We ran PBEsol on the band of the bend of GeH bonded to three Ge (2 modes per cell) at the reacting site after the step SiH3CH3(g) → SiH2CH3* + H* (at the two atoms of one dimer (bare Ge and bare Ge)) on (2×1) reconstruction of clean Ge(001) (2.6 nm² supercell) (remark: not checked against measurements; the product may have lower forms) and found that its infrared band strength per cell for out-of-plane polarisation is 0.3 km/mol.

When a P substitutional on N (P(N)) in aluminum nitride (spin magnetic moments of 1 and 0 μB in charge states +3 and +2, respectively) is calculated with r²SCAN (remark: the same atoms are lower as another defect; one charge would lose its carrier to a band; such values missed their lab check), the Franck–Condon relaxation energy in charge state +3 after a vertical transition from charge state +2 is 0.65 eV, the electron–phonon coupling strength (Huang–Rhys factor) in charge state +3, from the geometry of charge state +2 is 11, the ħΩ (charge +3, +3/+2 configuration coordinate) is 50 meV, the Franck–Condon relaxation energy in charge state +2 after a vertical transition from charge state +3 is 0.80 eV, the electron–phonon coupling strength (Huang–Rhys factor) in charge state +2, from the geometry of charge state +3 is 13 and the ħΩ (charge +2, +3/+2 configuration coordinate) is 55 meV.